DFT results

With r2SCAN+rVV10, we obtain for Si(OH)F3 (Pc) a net magnetic moment μ of 0.00 μB/atom.
With PBEsol, we obtain for Cu3S8 (R-3) a net magnetic moment μ of 0.00 μB/atom.
Calculations on GaAsO4 (C2221) with r²SCAN yield a net magnetic moment μ of 0.00 μB/atom.
With r²SCAN, we obtain for Li3RhAl2 (P4/mmm) a net magnetic moment μ of 0.00 μB/atom.
With PBEsol, we obtain for SrV2O6 (C2/m) a net magnetic moment μ of 0.00 μB/atom.
Calculations on LiAu5 (P-62m) with r²SCAN yield a net magnetic moment μ of 0.00 μB/atom.
Calculations on Rb2MgGeCl6 (Pmc21) with r2SCAN+rVV10 yield a net magnetic moment μ of 0.00 μB/atom.
Calculations on ZrTi3H4 (Pmmm) with PBEsol yield a net magnetic moment μ of 0.00 μB/atom.